Crystal, Symmetry, System, Functional, Frequency at 50% cumulative lattice thermal conductivity [cm-1], Frequency at 90% cumulative lattice thermal conductivity [cm-1]
AlGeO3, #162, at 300 kelvin, r2SCAN, 79, 193
CaTaAsO6, P-31c, at 600 K, r2SCAN, 63, 179
PbZrO4, #109, at 600 kelvin, r2SCAN, 65, 186
hexagonal Y2O2S, #164, at 600 kelvin, r2SCAN, 78, 194